With r²SCAN+rVV10, we obtain for MnCr7 (space group I4/mmm, #139) (remark: doubtful) an E_f of 0.0 eV atom⁻¹.